r2SCAN+rVV10 gives Fm-3m gold(111) deposited on P-43m Cu3VS4(110) a minimum interfacial distance of 2.48 Å and an interface dipole of 0.674 eV. r2SCAN+rVV10 gives P4/mbm Hf3Ge2(110) deposited on Pm-3m cesium bromide (110) a minimum interfacial distance of 2.75 Å and an interface dipole of 2.73 eV. r2SCAN+rVV10 gives Pnma SrNbO3(100) deposited on P4_2/mnm tin dioxide (100) a minimum interfacial distance of 1.90 Å and an interface dipole of -3.74 eV. r2SCAN+rVV10 gives P6_3/mmc vanadium aluminum carbide (0001) deposited on P-3m1 BaMg2Sb2(0001) a minimum interfacial distance of 2.80 Å and an interface dipole of 1.86 eV. r2SCAN+rVV10 gives Fm-3m Pd(111) on P-4m2 AlInAs2(100) [zincblende (110)], fit 4 a minimum interfacial distance of 2.33 Å and an interface dipole of 0.718 eV. r2SCAN+rVV10 predicts that R-3m As(0001) on F-43m InP(110) has a minimum interfacial distance of 2.40 Å and an interface dipole of 0.101 eV. r2SCAN+rVV10 predicts that Fm-3m gold(111) deposited on I4/mmm Sr2ZnN2(110) has a minimum interfacial distance of 2.31 Å and an interface dipole of 2.62 eV. r2SCAN+rVV10 gives P-62m palladium silicide (10-10) deposited on Cmm2 V2MoO8(010) a minimum interfacial distance of 1.68 Å and an interface dipole of -1.65 eV. r2SCAN+rVV10 gives P-3m1 ZrTe2(0001) on Pm-3m CsPbCl3(100) a minimum interfacial distance of 3.41 Å and an interface dipole of -0.00418 eV. r2SCAN+rVV10 predicts that Pm-3m ZrRh3(111) on Fm-3m Rb2O(111) has a minimum interfacial distance of 3.26 Å and an interface dipole of 2.92 eV. r2SCAN+rVV10 predicts that Fm-3m lanthanum monoselenide (100) deposited on Pnma yttrium fluoride (010) has a minimum interfacial distance of 2.58 Å and an interface dipole of -0.0711 eV. r2SCAN+rVV10 gives Fm-3m lanthanum monotelluride (100) deposited on Fddd silver selenate (111) a minimum interfacial distance of 2.08 Å and an interface dipole of -1.69 eV. r2SCAN+rVV10 predicts that P-3m1 SrMg2Bi2(0001) deposited on P3_221 silica(10-10) has a minimum interfacial distance of 1.86 Å. r2SCAN+rVV10 predicts that Pm-3m MgAu(110) on P63/mmc WSe2(0001) has a minimum interfacial distance of 2.87 Å and an interface dipole of -0.0159 eV. r2SCAN+rVV10 gives P6_3/mmc niobium diselenide (0001) deposited on P2_1/c barium orthotitanate (010) a minimum interfacial distance of 3.00 Å and an interface dipole of 1.18 eV. r2SCAN+rVV10 predicts that R-3m Ti5Al2C3(0001) on Pnma SnSe(100) has a minimum interfacial distance of 2.51 Å and an interface dipole of 0.609 eV. r2SCAN+rVV10 predicts that Im-3m Na(110) on P63/mmc WS2(0001) has a minimum interfacial distance of 2.77 Å and an interface dipole of -1.41 eV. r2SCAN+rVV10 gives Fm-3m Cu(110) on I4/mmm Sr4P2O(001), fit 4 a minimum interfacial distance of 2.54 Å and an interface dipole of 2.60 eV. r2SCAN+rVV10 predicts that Fm-3m aluminum(110) deposited on I-42m Ag2BaGeS4(100) has a minimum interfacial distance of 2.32 Å and an interface dipole of -0.696 eV. r2SCAN+rVV10 predicts that Fd-3m ScNi2(111) on I-42d AgAlSe2(110) has a minimum interfacial distance of 2.24 Å and an interface dipole of -0.623 eV. r2SCAN+rVV10 gives P6_3/mmc terbium(10-11) deposited on Pnma germanium monosulfide (100) a minimum interfacial distance of 2.74 Å and an interface dipole of -0.813 eV. r2SCAN+rVV10 gives Im-3m vanadium(100) deposited on Fm-3m magnesium oxide (100) a minimum interfacial distance of 2.10 Å and an interface dipole of 2.55 eV. r2SCAN+rVV10 predicts that Pnma platinum silicide (100) deposited on Pm-3m barium stannate (100) has a minimum interfacial distance of 1.65 Å and an interface dipole of 0.807 eV. r2SCAN+rVV10 predicts that Fm-3m lead(100) deposited on Fm-3m calcium oxide (100) has a minimum interfacial distance of 2.95 Å and an interface dipole of 1.61 eV. r2SCAN+rVV10 predicts that Cmcm YGe3(010) deposited on P6_3/mmc Ru2B3(10-12) has a minimum interfacial distance of 2.08 Å. r2SCAN+rVV10 predicts that P-6m2 tungsten mononitride (10-10) deposited on Fd-3m germanium(111), lattice match 3 has a minimum interfacial distance of 1.99 Å and an interface dipole of 0.152 eV. r2SCAN+rVV10 gives P6_3/mmc titanium monoselenide (10-10) deposited on P2_1/c zirconia(11-1) a minimum interfacial distance of 1.87 Å and an interface dipole of 0.111 eV. r2SCAN+rVV10 gives P63/mmc Hf2S(0001) on P63/mmc InSe(0001) a minimum interfacial distance of 2.62 Å and an interface dipole of -1.00 eV. r2SCAN+rVV10 gives P6/mmm yttrium disilicide (10-10) deposited on P2_12_12_1 barium metasilicate (001) a minimum interfacial distance of 1.88 Å and an interface dipole of 2.70 eV. r2SCAN+rVV10 predicts that P6_3/mmc lanthanum(0001) deposited on Imma zinc orthostannate (001) [spinel (100)] has a minimum interfacial distance of 2.29 Å and an interface dipole of -0.507 eV. r2SCAN+rVV10 gives I4/mmm molybdenum disilicide (001) deposited on Imma silicon triboride (100), lattice match 2 a minimum interfacial distance of 2.03 Å and an interface dipole of -0.682 eV. r2SCAN+rVV10 predicts that P-4m2 AlGaAs2(001) [zincblende (100)] deposited on Pm-3m barium stannate (100), lattice match 2 has a minimum interfacial distance of 1.84 Å.